First-principles data

Crystal & System & Theory & Remark & ⁶⁷Zn quadrupole coupling constant (C_Q) [MHz] & EFG tensor asymmetry \\
\hline
amorphous InGaZnO4 of low density (5.53 g/cm³) & Zn atom (bonded to 4 O; 2.70 Å from the defect) at an O vacancy holding one H (charge +1; as H on metal; the missing O was bonded to 1 In, 2 Ga and 1 Zn; nearest metals Ga at 1.7 Å, In at 2.5 Å, Ga at 2.6 Å, Zn at 2.7 Å and Ga at 3.4 Å) & r2SCAN & such values missed their lab check; a learned potential made the glass & -35.1 & 0.22 \\